First-principles data

Q: What does r²SCAN+rVV10 give for Cs3RbAu2Bi2 (space group Pm)?
A: The DOS effective mass md* of the conduction band is 0.30 mₑ, the effective density of states in the conduction band at room temperature is 4.1e+18 per cm³, the energy separation between the two lowest conduction bands is 0.29 eV, the mh is 1.7 mₑ, the mh* (DOS) is 1.8 mₑ and the valence-band effective DOS at room temperature is 5.8e+19 per cm³.

Task: estimate the r²SCAN+rVV10 result for RbKMg2Bi2 (space group P4mm).
Answer: DOS effective mass md* of the conduction band 0.10 mₑ, effective density of states in the conduction band at room temperature 8.1e+17 per cm³, energy separation between the two lowest conduction bands 0.51 eV, mh 0.54 mₑ, mh* (DOS) 2.3 mₑ and valence-band effective DOS at room temperature 9e+19 per cm³

Q: What does r²SCAN+rVV10 give for SrLaAgS3 (space group Pnma)?
A: The DOS effective mass md* of the conduction band is 1.1 mₑ, the effective density of states in the conduction band at room temperature is 2.8e+19 per cm³, the energy separation between the two lowest conduction bands is 0.13 eV, the mh is 1.4 mₑ, the mh* (DOS) is 1.5 mₑ and the valence-band effective DOS at room temperature is 4.8e+19 per cm³.

Task: estimate the r²SCAN+U result for SrMnO2Br (space group Cmcm).
Answer: DOS effective mass md* of the conduction band 10 mₑ, effective density of states in the conduction band at room temperature 8.2e+20 per cm³, separation between the lowest conduction band and the next one of the same spin 0.00 eV, mh 6.1 mₑ, mh* (DOS) 12 mₑ and valence-band effective DOS at room temperature 1e+21 per cm³

Task: estimate the r²SCAN+rVV10 result for Sr2NdPaS6 (space group P21/c).
Answer: DOS effective mass md* of the conduction band 17 mₑ, effective density of states in the conduction band at room temperature 1.8e+21 per cm³, energy separation between the two lowest conduction bands 0.00 eV, mh 1.7 mₑ, mh* (DOS) 4.7 mₑ and valence-band effective DOS at room temperature 2.5e+20 per cm³

Task: estimate the r²SCAN+rVV10 result for AgIn2AsS2 (space group I-4m2).
Answer: DOS effective mass md* of the conduction band 0.061 mₑ, effective density of states in the conduction band at room temperature 3.8e+17 per cm³, energy separation between the two lowest conduction bands 2.14 eV, mh 0.64 mₑ, mh* (DOS) 1.4 mₑ and valence-band effective DOS at room temperature 4e+19 per cm³

Q: What does r2SCAN give for BaLu6Ge7O24 (space group P21/m)?
A: The DOS effective mass md* of the conduction band is 0.43 mₑ, the effective density of states in the conduction band at room temperature is 7e+18 per cm³, the energy separation between the two lowest conduction bands is 0.05 eV, the mh is 11 mₑ, the mh* (DOS) is 9.4 mₑ and the valence-band effective DOS at room temperature is 7.3e+20 per cm³.

Q: What does r2SCAN give for Na2BiInO4 (space group P2/m)?
A: The DOS effective mass md* of the conduction band is 1.0 mₑ, the effective density of states in the conduction band at room temperature is 2.6e+19 per cm³, the energy separation between the two lowest conduction bands is 0.67 eV, the mh is 2.3 mₑ, the mh* (DOS) is 4.2 mₑ and the valence-band effective DOS at room temperature is 2.1e+20 per cm³.

Task: estimate the r²SCAN+rVV10 result for BaMnSiSe4 (space group P21/m).
Answer: DOS effective mass md* of the conduction band 1.1 mₑ, effective density of states in the conduction band at room temperature 3e+19 per cm³, separation between the lowest conduction band and the next one of the same spin 0.24 eV, mh 1.0 mₑ, mh* (DOS) 1.6 mₑ and valence-band effective DOS at room temperature 5.2e+19 per cm³

Q: What does r²SCAN+rVV10 give for K4TlI5 (space group I4/m)?
A: The DOS effective mass md* of the conduction band is 4.1 mₑ, the effective density of states in the conduction band at room temperature is 2.1e+20 per cm³, the energy separation between the two lowest conduction bands is 0.40 eV, the mh is 0.91 mₑ, the mh* (DOS) is 3.6 mₑ and the valence-band effective DOS at room temperature is 1.7e+20 per cm³.

Q: What does r2SCAN give for orthorhombic NaClO4 (space group Cmcm)?
A: The DOS effective mass md* of the conduction band is 0.61 mₑ, the effective density of states in the conduction band at room temperature is 1.2e+19 per cm³, the energy separation between the two lowest conduction bands is 1.55 eV, the mh is 5.6 mₑ, the mh* (DOS) is 12 mₑ and the valence-band effective DOS at room temperature is 1e+21 per cm³.

Q: What does r2SCAN give for CsHIF7 (space group P-1)?
A: The DOS effective mass md* of the conduction band is 7.2 mₑ, the effective density of states in the conduction band at room temperature is 4.8e+20 per cm³, the energy separation between the two lowest conduction bands is 0.00 eV, the mh is 40 mₑ, the mh* (DOS) is 22 mₑ and the valence-band effective DOS at room temperature is 2.6e+21 per cm³.

Task: estimate the r²SCAN+U+rVV10 result for CsCoAsCl6 (space group C2).
Answer: DOS effective mass md* of the conduction band 16 mₑ, effective density of states in the conduction band at room temperature 1.6e+21 per cm³, separation between the lowest conduction band and the next one of the same spin 0.59 eV, E_CBM(opposite spin) − E_CBM 0.82 eV, mh 5.9 mₑ and mh* (DOS) 4.5 mₑ

Q: What does r2SCAN give for Ca3IrO6 (space group P21/c)?
A: The DOS effective mass md* of the conduction band is 2.3 mₑ, the effective density of states in the conduction band at room temperature is 8.6e+19 per cm³, the separation between the lowest conduction band and the next one of the same spin is 0.21 eV, the mh is 3.9 mₑ, the mh* (DOS) is 3.5 mₑ and the valence-band effective DOS at room temperature is 1.6e+20 per cm³.

Task: estimate the r²SCAN+U result for NiCo2F6 (space group P42/mnm).
Answer: DOS effective mass md* of the conduction band 38 mₑ, effective density of states in the conduction band at room temperature 5.9e+21 per cm³, separation between the lowest conduction band and the next one of the same spin 0.10 eV, mh 18 mₑ, mh* (DOS) 18 mₑ and valence-band effective DOS at room temperature 1.9e+21 per cm³

Q: What does r²SCAN+rVV10 give for NaGe3SbTe5 (space group R3m)?
A: The DOS effective mass md* of the conduction band is 1.8 mₑ, the effective density of states in the conduction band at room temperature is 6.1e+19 per cm³, the energy separation between the two lowest conduction bands is 0.00 eV, the mh is 0.44 mₑ, the mh* (DOS) is 1.5 mₑ and the valence-band effective DOS at room temperature is 4.6e+19 per cm³.

Task: estimate the r2SCAN result for Ce2Np2N7 (space group Fd-3m).
Answer: DOS effective mass md* of the conduction band 4.3 mₑ, effective density of states in the conduction band at room temperature 2.2e+20 per cm³, separation between the lowest conduction band and the next one of the same spin 0.09 eV, E_CBM(opposite spin) − E_CBM 0.04 eV, mh 13 mₑ and mh* (DOS) 5.7 mₑ

Q: What does r²SCAN+rVV10 give for K3In2As3 (space group Cmce)?
A: The DOS effective mass md* of the conduction band is 0.16 mₑ, the effective density of states in the conduction band at room temperature is 1.6e+18 per cm³, the energy separation between the two lowest conduction bands is 0.29 eV, the mh is 3.3 mₑ, the mh* (DOS) is 4.0 mₑ and the valence-band effective DOS at room temperature is 2e+20 per cm³.

Q: What does r²SCAN+rVV10 give for KAc2Cl7 (space group R-3m)?
A: The DOS effective mass md* of the conduction band is 3.1 mₑ, the effective density of states in the conduction band at room temperature is 1.4e+20 per cm³, the energy separation between the two lowest conduction bands is 0.32 eV, the mh is 9.5 mₑ, the mh* (DOS) is 16 mₑ and the valence-band effective DOS at room temperature is 1.6e+21 per cm³.

Q: What does r²SCAN+rVV10 give for α-ADN ((NH4)(N3O4))?
A: The DOS effective mass md* of the conduction band is 4.5 mₑ, the effective density of states in the conduction band at room temperature is 2.4e+20 per cm³, the energy separation between the two lowest conduction bands is 0.00 eV, the mh is 11 mₑ, the mh* (DOS) is 9.3 mₑ and the valence-band effective DOS at room temperature is 7.1e+20 per cm³.

Q: What does r²SCAN+U give for MgCrSi2O6 (space group C2/c)?
A: The DOS effective mass md* of the conduction band is 5.2 mₑ, the effective density of states in the conduction band at room temperature is 3e+20 per cm³, the separation between the lowest conduction band and the next one of the same spin is 0.96 eV, the mh* (DOS) is 24 mₑ, the valence-band effective DOS at room temperature is 3e+21 per cm³ and the VB1–VB2 splitting in the spin channel of the VBM is 0.69 eV.

Task: estimate the r²SCAN+U result for LaNbVO6 (space group C2).
Answer: DOS effective mass md* of the conduction band 16 mₑ, effective density of states in the conduction band at room temperature 1.6e+21 per cm³, separation between the lowest conduction band and the next one of the same spin 0.02 eV, E_CBM(opposite spin) − E_CBM 0.66 eV, mh 11 mₑ and mh* (DOS) 14 mₑ

Task: estimate the r²SCAN+rVV10 result for Rb3Nd2TmTe6 (space group C2/m).
Answer: DOS effective mass md* of the conduction band 1.4 mₑ, effective density of states in the conduction band at room temperature 4e+19 per cm³, energy separation between the two lowest conduction bands 0.17 eV, mh 0.54 mₑ, mh* (DOS) 1.0 mₑ and valence-band effective DOS at room temperature 2.6e+19 per cm³

Q: What does r2SCAN give for Mg2InCr3S8 (space group R-3m)?
A: The DOS effective mass md* of the conduction band is 3.8 mₑ, the effective density of states in the conduction band at room temperature is 1.9e+20 per cm³, the separation between the lowest conduction band and the next one of the same spin is 0.04 eV, the mh is 1.9 mₑ, the mh* (DOS) is 3.5 mₑ and the valence-band effective DOS at room temperature is 1.6e+20 per cm³.